First-principles data

- bond scission of adsorbed COOH that gives CO<sub>2</sub>* and H* on molybdenum (111): rev-vdW-DF2 (remark: not checked against measurements) reaction energy E<sub>rxn</sub>, non-interacting separate adsorbates -1.06 eV
- formation of Hhfac* and NH<sub>2</sub>NH* from hfac* and N<sub>2</sub>H<sub>4</sub>* on Ru(0001), Hhfac: hexafluoroacetylacetone (enol), hfac: hexafluoroacetylacetonate: RPBE//rev-vdW-DF2 (remark: not checked against measurements) reaction energy E<sub>rxn</sub>, non-interacting separate adsorbates -0.24 eV